First-principles data

Crystal & Symmetry & Method & Remark & ΔE relative to 2H [meV atom⁻¹] \\
\hline
ReTe$_{2}$ (rhenium ditelluride) & Pa-3 & PBEsol & doubtful: it includes the strain energy of another functional's geometry & -5.30 \\
1T-NbSe2 & P-3m1 & LDA (VWN) & doubtful: it includes the strain energy of another functional's geometry & 22.77 \\